Calculations on Ag3Cu3N2 in P-4m2 with PBE yield an E_f of 0.5 eV/atom. Calculations on Cu2Fe9Tm in R-3m with PBE yield an E_f of 0.1 eV/atom. With MACE-MPA-0 (machine-learned potential), we obtain for AlNO4 in P3221 an E_f of -1.1 eV/atom. With SevenNet-l3i5 (machine-learned potential), we obtain for ordered Si0.5Ge0.5 in P3m1 an E_f of 0.0 eV/atom.